{"compound": "TiSTe", "space_group": "R-3m", "method": "r2SCAN+rVV10", "electronic DOS in a window of about ±0.2 eV centered on the Fermi energy [states/eV per atom]": 0.388}
{"compound": "intermetallic NiRhAl₂", "space_group": "Fm-3m", "method": "AM05", "electronic DOS in a window of about ±0.2 eV centered on the Fermi energy [states/eV per atom]": 0.604, "average vF [10⁵ m/s]": 4.901}
{"compound": "hafnium zirconium platinum antimonide (Hf₃Zr₃PtSb₂)", "space_group": "P-62m", "system": "-0.5% biaxial strain in the (11-20) plane", "method": "rMS-RPBEl", "electronic DOS in a window of about ±0.2 eV centered on the Fermi energy [states/eV per atom]": 0.592}
{"compound": "HfNbSnS6", "space_group": "Cm", "method": "HSE06+D3(BJ)", "electronic DOS in a window of about ±0.2 eV centered on the Fermi energy [states/eV per atom]": 0.179}
{"compound": "GdMnSi", "space_group": "P4/nmm", "method": "r2SCAN+SOC", "electronic DOS in a window of about ±0.2 eV centered on the Fermi energy [states/eV per atom]": 0.605, "largest on-site spin moment [Bohr magnetons]": 6.904, "maximum absolute site-resolved orbital moment m_orb [Bohr magnetons]": 0.017}
{"compound": "intermetallic IrNi₆Au", "space_group": "P4/mmm", "system": "on the lattice of IrNi6Cu", "method": "r²SCAN", "electronic DOS in a window of about ±0.2 eV centered on the Fermi energy [states/eV per atom]": 1.084, "near-EF spin polarization [%]": -60.49, "largest on-site spin moment [Bohr magnetons]": 0.846}
{"compound": "intermetallic CaPd₅AlGa", "space_group": "I4mm", "method": "GGA-PBEsol", "electronic DOS in a window of about ±0.2 eV centered on the Fermi energy [states/eV per atom]": 0.364}
{"compound": "Mn6FeGaO2", "space_group": "Fm-3m", "method": "PBEsol+SOC", "electronic DOS in a window of about ±0.2 eV centered on the Fermi energy [states/eV per atom]": 0.590, "largest on-site spin moment [Bohr magnetons]": 3.102, "maximum absolute site-resolved orbital moment m_orb [Bohr magnetons]": 0.066}